DFT results

compound  system  functional  remark  binding energy of the Pt 4f7/2 photoemission line (zero at the Fermi level, calibrated using one measured line) [eV]  Pt 4f7/2 relative binding energy (substrate line set to zero) [eV]
pristine Pt(111)  surface Pt atom (bonded to H and 9 Pt; level with the adsorbate-free surface's top heavy atom; one of 6 alike) beside reacted B2H6 (split into B2H3 (on Pt) and 3 × H (on Pt)), surface coverage 0.94 nm⁻²  RPBE ΔSCF on r2SCAN+rVV10 geometries  its lab check passed, but had no case like this; other products may be lower  70.89  -0.17